Simulation summary

HLE17 predicts that NbPt2Se4STe in Cm has an electronic DOS in a window of about ±0.2 eV centered on the Fermi energy of 0.297 states/eV per atom.

PBEsol predicts that Na<sub>2</sub>CoNiO<sub>4</sub> (sodium cobalt nickel oxide) in #12 has a minimum distance from Co to its nearest neighbors of 1.914 Å and a longest Co–X distance (X = first-shell neighbor) of 1.914 Å.

rev-vdW-DF2 gives In2S3 in Pnma a hole effective mass (harmonic mean over directions) of 1.324 m_e.

LDA gives Ga<sub>2</sub>NAs in #160 ((0001) in-plane biaxial strain of +1.6%) an electronic DOS in a window of about ±0.2 eV centered on the Fermi energy of 0.126 states/eV per atom, an E<sub>strained</sub> − E<sub>unstrained</sub> of 5.222 meV atom⁻¹ and a mean biaxial stress (tension positive) of 3.046 GPa.

LDA gives BaCaHf2O6 in Fm-3m an atomic volume of 13.5 Å³ per atom.

r2SCAN predicts that intermetallic NbWMo<sub>6</sub> in #123 has an atomic volume of 16.0 Å³ per atom.

rMS-RPBEl predicts that CaLiBi in P63/mmc has an atomic volume of 27.0 Å³ per atom.

r2SCAN gives BaGe4O9 in P321 (+0.8% biaxial strain in the (11-20) plane) (remark: without LO-TO splitting) a highest optical phonon frequency at Γ of 901 cm^-1.